- CaHf4N5 in R-3m: DFT-r2SCAN occupation n_5d per Hf atom 2.3, centre of gravity of the occupied Hf 5d states with respect to the Fermi energy -4.76 eV, occupation n_2p per N atom 4.2, centre of gravity of the occupied N 2p states with respect to the Fermi energy -5.15 eV
- ZnIn2O4 in Pnma: DFT-r2SCAN density of states effective mass for electrons 0.23 m₀, effective DOS Nc (T = 300 K) 2.9e+18 cm^-3, energy distance from the lowest conduction band to the next 2.25 eV, hole effective mass mh* 1.9 m₀, mdh* 3.1 m₀, NV (300 K) 1.4e+20 cm^-3
- C18H4Cl4N4S4 in P-1: r2SCAN+rVV10 average net Bader charge per C atom 0.23 e, average net Bader charge per H atom 0.13 e, average net Bader charge per N atom -1.26 e, average net Bader charge per S atom 0.31 e, average net Bader charge per Cl atom -0.21 e
- Cr2Pd4Pt3 in C2/m: DFT-r2SCAN average net Bader charge per Cr atom 1.10 e, average net Bader charge per Pd atom -0.18 e, average net Bader charge per Pt atom -0.50 e
- Sr5GeBi2 in Pnma: r2SCAN+rVV10 formation energy -0.98 eV per atom
- Pt4B in I41/amd: DFT-r2SCAN average net Bader charge per Pt atom -0.20 e, average net Bader charge per B atom 0.81 e
- Sr2LaIrO6 in R-3, 193Ir Mössbauer spectroscopy: DFT-r2SCAN Ir isomer shift relative to Ir metal -0.01 mm/s
- WRhPt4 in Pmmm: DFT-r2SCAN C44 154 GPa, C55 89.5 GPa, C66 153 GPa
- Nb5IrPt4 in P4/mmm, 193Ir Mössbauer spectroscopy: DFT-r2SCAN Ir isomer shift relative to Ir metal 1.18 mm/s
- Dy3NiGaS7 in P6_3: DFT-r2SCAN effective mass of electrons in the (001) plane 6.4 m₀, electron mass parallel to the c-axis 4.8 m₀
- antimonselite (Sb2Se3): r2SCAN+rVV10 shifted to the HSE06 gap long-wavelength refractive index 3.30, ε∞ 10.9, RI at 589 nm 3.89, birefringence Δn at long wavelengths 0.245, birefringence value (Δn) at λ = 589 nm 0.754, optical absorption edge at 1 μm⁻¹ (direct transitions only) 1.29 eV [observed: refractive index = 5.132 (at 633 nm, crystalline state, ellipsometry), electronic permittivity = 13.7 (along a, 300 K, infrared reflectance)]
- C20H26O16Zn2 in P-1: r2SCAN+rVV10 occupation n_3d per Zn atom 10, occupied Zn 3d band center relative to the valence band maximum -4.51 eV, occupation n_1s per H atom 0.5, occupied H 1s band center relative to the valence band maximum -6.11 eV, occupation n_2p per C atom 2.6, occupied C 2p band center relative to the valence band maximum -5.07 eV
- CaNd2S2F4 in I4/mmm: DFT-HSE06 (remark: 4f levels left out) calculated Eg 2.53 eV
- LaFeIn in C2/m: DFT-r2SCAN V/N 24.1 Å^3/atom
- La2NiIn10 in I4/mmm: DFT-r2SCAN ε″ (interband, 3 eV) 16, ε″ (interband, 5 eV) 4.9
- Mg2RhCu2 in R-3m: DFT-r2SCAN ε″ (interband, 3 eV) 8.0, ε″ (interband, 5 eV) 5.5
- Bi3O3S in R-3: DFT-r2SCAN G 25.5 GPa, E 59.5 GPa, Poisson's ratio ν 0.17, density ρ 8.31 g/cm^3, B 29.2 GPa, elastic anisotropy (universal index) 0.71
- Sr3In4 in Immm: DFT-r2SCAN formation energy -0.56 eV per atom
- Ba3SrGe2O8 in P-3m1: DFT-r2SCAN formation energy -2.69 eV per atom
- Ce2VWN6 in P2_1/c: DFT-r2SCAN CIELAB lightness L* 74, CIELAB red-green coordinate a* -1, CIELAB b* 4, chroma C* 4
- GeIr2Se5 in P2/m: r2SCAN+rVV10 shifted to the HSE06 gap long-wavelength refractive index 3.46, ε∞ 12.0, RI at 589 nm 4.17, birefringence Δn at long wavelengths 0.151, birefringence value (Δn) at λ = 589 nm 0.274, optical absorption edge at 1 μm⁻¹ (direct transitions only) 1.55 eV
- LaRhGeN in P4/nmm: DFT-r2SCAN λ at the reflectance dip 650 nm, R_min at the reflectivity dip 28 %
- Fr2SnI6 in Fm-3m: r2SCAN+rVV10 density of states effective mass for electrons 0.22 m₀, effective DOS Nc (T = 300 K) 2.6e+18 cm^-3, energy distance from the lowest conduction band to the next 4.00 eV, hole effective mass mh* 1.2 m₀, mdh* 4.8 m₀, NV (300 K) 2.6e+20 cm^-3
- Pd14AuSb in Amm2: DFT-r2SCAN ρλ along the worst axis 19.4 ×10⁻¹⁶ Ω m², transport spin polarization 8 %
- SrCaAuSi3 in Fmmm: DFT-r2SCAN (remark: metallic, and in good metals electrons carry most of the heat) Pugh's ratio B/G 1.40, longitudinal sound velocity 5.32 km s⁻¹, transverse speed of sound 3.22 km s⁻¹, average sound speed v_avg 3.56 km s⁻¹, Debye temp. 376 K, minimum lattice thermal conductivity 0.82 W/(m·K)
- NH4CH2NS2 in Pca2_1: r2SCAN+rVV10 C11 23.4 GPa, C12 10.4 GPa, C13 12.9 GPa, C22 23.7 GPa, C23 9.8 GPa, C33 33.7 GPa
- GdRhPt in Imma: DFT-r2SCAN minimum Rh–Rh interatomic distance 2.68 Å, minimum Pt–Pt interatomic distance 2.69 Å, nearest-neighbour bond length d(Gd–Rh) 3.15 Å
- MgTiPd in P4/nmm: DFT-r2SCAN Drude plasma energy ħΩ_p 4.52 eV, root mean square (RMS) electron velocity on the Fermi surface 4.96 ×10⁵ m/s, ρλ 13.4 ×10⁻¹⁶ Ω m², ħω_p,min 3.39 eV, highest plasma frequency ωp in any direction 4.99 eV, figure of merit ρλ along the optimal transport axis 11.9 ×10⁻¹⁶ Ω m²
- Nb3SBrCl6 in P3m1: r2SCAN+rVV10 density of states effective mass for electrons 6.1 m₀, effective DOS Nc (T = 300 K) 3.8e+20 cm^-3, energy distance from the lowest conduction band to the next 0.71 eV, hole effective mass mh* 7.9 m₀, mdh* 11 m₀, NV (300 K) 9.1e+20 cm^-3
- K3La3PaS8 in R-3m: r2SCAN+rVV10 nearest-neighbour bond length d(Pa–S) 2.75 Å, nearest-neighbour bond length d(La–S) 2.89 Å, nearest-neighbour bond length d(K–S) 3.23 Å
- IrPt3 in P4/nmm: DFT-r2SCAN ρλ along the worst axis 7.27 ×10⁻¹⁶ Ω m²
- GeTeCl in P-1: r2SCAN+rVV10 formation energy -0.46 eV per atom